DFT results

transition-state theory on optB88-vdW//r2SCAN+rVV10 predicts that the reaction [C4H9S]* + SiH(NMe2)3 → NMe2* + [C4H9S]SiH(NMe2)2 (SiH(NMe2)3 = tris(dimethylamino)silane) at a full inhibitor layer of butanethiol (bound by BuSH → C4H9S* + ½ H2; 6.1 per nm²), less one molecule per cell, on bare Cu(111) (1.48 nm² cell, gas at 10 Pa) (remark: not checked against measurements; from a constrained structure, not a true saddle; with estimated vibrations) has a common logarithm of the forward reaction rate coefficient (per second, from the adsorbed state) at 250 °C of -21.7.
transition-state theory on HSE06-D3(BJ)//r2SCAN+rVV10 gives the reaction Si(nPr)(OMe)3 → Si(nPr)(OMe)2* + OMe* (Si(nPr)(OMe)3 = trimethoxy(propyl)silane) on wurtzite CoO(0001) with 5.7 bridging OH per nm² (a model of cobalt's native oxide) (1.40 nm² cell, gas at 10 Pa) (remark: r2SCAN+rVV10 missed its lab check on sticking probabilities; a higher saddle may lie on the way; a lower path may exist; includes a rearrangement of the surface; with estimated vibrations) a common logarithm of the forward reaction rate coefficient (per second, from the adsorbed state) at 250 °C of 5.6.